First-principles data

NaCl-type GaTe, (001) biaxial strain, ε = +0.75%; HSE06 hybrid DFT; theoretical bandgap energy: 0.00 eV [lab value: unstrained GaTe (C2/m): band gap = 1.69 eV (298 K)]
rock-salt InN; MACE-MPA-0 (machine-learned potential); highest Gamma-point phonon wavenumber of the calculated cell: 437.0 1/cm
Li-Hf-Ir-Sn compound LiHfIrSn (F4̄3m); mTASK (remark: doubtful); directionally averaged hole effective mass (harmonic mean): 0.582 m_e
Ti-Co-Al compound Ti₂CoAl₂ (I4mm); DFT-LDA; DOS within ~0.4 eV of EF: 0.788 states/eV per atom
Ga3AlN3As (Cm); DFT-LDA; formation energy per atom: -0.64 eV per atom
BeCuGaS3 (Cm); PBEsol+D3(BJ); conduction-band effective mass: 0.23 m_e
AgInAt₄ (I4̄), (001) biaxial strain, ε = -0.8%; HSE06 hybrid DFT; theoretical bandgap energy: 2.12 eV
lanthanum platinum selenide La₂PtSe (P4/mmm); DFT (PBEsol); lowest ω_opt(Γ) (< 0 if imaginary): 57.89 1/cm
titanium iridium germanide TiIrGe (P6̄m2); r2SCAN+SOC; DOS within ~0.2 eV of EF: 0.642 states/eV per atom; Fermi-surface average of vF: 4.276 10⁵ m/s
Zn2SnSiAs4 (I-42m); HISS; theoretical bandgap energy: 1.10 eV
strontium titanium vanadium oxide SrTiV₂O₈ (P3̄m1); PET-MAD-S 1.6 (machine-learned potential); lowest ω_opt(Γ) (< 0 if imaginary): -31.10 1/cm
yttrium scandium aluminum nitride YSc₂AlN₄ (Cmmm), (010) biaxial strain, ε = +1.2%; rSCAN; total energy per atom referenced to zero strain: 3.438 meV atom⁻¹; average of the two in-plane principal stresses (tension taken as positive): 3.963 GPa
Ba2MgAl2As4 (C2/m); DFT (PBEsol) (remark: without LO-TO splitting); highest-frequency Γ mode without LO–TO splitting: 379 1/cm
Ti-Ru-Rh-Al compound TiRuRhAl (Imm2); r2SCAN meta-GGA; cell parameter a: 4.276 Å; b-axis length: 4.277 Å; cell parameter along the c axis: 6.047 Å; D_calc: 8.373 g/cm³; average distance from each atom to its closest neighbor: 2.618 Å; Rh–neighbour distance averaged over the 8 closest atoms: 2.619 Å
Au-In-Cu compound Au₄In₇Cu (P4̄3m); HSE06 hybrid DFT; V/N: 22.8 Å³ per atom
In₂SbS (P4/mmm); DFT (PBEsol); lowest ω_opt(Γ) (< 0 if imaginary): -57.03 1/cm
Cd₂Sn₂AsP₂Sb (C2); revTPSS (remark: doubtful: the gap is so narrow that the bands may be crossed or inverted); theoretical bandgap energy: 0.02 eV
Pd9InSb2 (P-3m1), +2.25% shear strain between [0001] and [1-100]; r2SCAN meta-GGA; DOS within ~0.4 eV of EF: 0.355 states/eV per atom; total energy per atom referenced to zero strain: 1.246 meV atom⁻¹; tangential stress: 1.077 GPa
Hf-W-Cr compound Hf₄WCr (P4/mmm); SCAN+rVV10 (remark: doubtful: it includes the strain energy of another functional's geometry); formation energy per atom: 0.16 eV per atom
ZnPt5P (P4/mmm); HSE06 hybrid DFT (remark: without LO-TO splitting); highest-frequency Γ mode without LO–TO splitting: 343 1/cm
sodium europium bismuth sulfide Na₃Eu₂BiS₆ (C2/m); PET-OMat-S (machine-learned potential); transverse acoustic velocity vT in polycrystalline form: 2.322 km/s; θD from the mean sound velocity: 265.3 K
AlGa₃Sb₃As (Pm); SevenNet-l3i5 (machine-learned potential); Hill shear modulus: 19.53 GPa; VRH Young's modulus: 50.64 GPa; highest Gamma-point phonon wavenumber of the calculated cell: 291.4 1/cm; Hill-averaged Poisson ratio: 0.296; empirically estimated Vickers hardness: 2.949 GPa; longitudinal acoustic velocity (polycrystalline average): 3.687 km/s
NbZn2Ga (P4/mmm); BEEF-vdW (remark: without LO-TO splitting); highest-frequency Γ mode without LO–TO splitting: 238 1/cm
CsTiO₆Cl (P312), (0001) biaxial strain, ε = +1.2%; PBEsol+DMFT; maximum long-time d-shell magnetic moment in the paramagnetic phase: 0.000 μ_B; largest instantaneous d-electron local moment: 1.151 μ_B